* bare Cu(100), surface Cu atom (bonded to 8 Cu, and to N of the adsorbate; 0.1 Å above the adsorbate-free surface's top heavy atom) beside intact adsorbed NH3, coverage 0.99 per nm²: r²SCAN ΔSCF on r²SCAN+rVV10 geometries E_B(Cu 2p3/2) (E_F = 0, calibrated to one experimental line) 932.42 eV, Cu 2p3/2 BE shift from the substrate signal -0.39 eV, initial-state term of ΔE_B(Cu 2p3/2) relative to the substrate line -0.46 eV, final-state term of ΔE_B(Cu 2p3/2) relative to the substrate peak 0.07 eV
* pristine Cu₂O (111) facet, surface Cu atom (bonded to O, and to N of the adsorbate; 0.4 Å below the adsorbate-free surface's top heavy atom) beside reacted SiH2(NEt2)2 (split into C8H21N2Si (on Cu and O) and H (on Cu)), adsorbed at a surface density of 0.81 × 10¹⁴ per cm²: HSE06 ΔSCF on r²SCAN+rVV10 geometries (remark: its lab check passed, but had no case like this; another termination may be more stable; the surface is metastable, as it has a lower form; includes a rearrangement of the slab; its calibration, in a metal, may not carry over; other products may be lower; less sure for a transition metal in a compound) Cu 2p3/2 BE (vs. E_vac of the adsorbate-free surface, one-point calibration to experiment) 938.16 eV